| crystal | system | theory | remark | quadrupole coupling C_Q of ⁶⁷Zn [MHz] | field-gradient asymmetry η |
|---|---|---|---|---|---|
| low-density amorphous InGaZnO4 (5.53 g/cm³) | Zn atom (bonded to 4 O; 4.00 Å from the defect) at an O vacancy holding one H (charge +1; as H on metal; the missing O was bonded to 1 In, 1 Ga and 1 Zn; nearest metals Ga at 1.7 Å, Zn at 2.0 Å, In at 2.3 Å, Ga at 2.8 Å and Ga at 3.3 Å) | DFT (r2SCAN) | such values missed their lab check; a learned potential made the glass; includes a lasting rearrangement of the glass | 40.1 | 0.22 |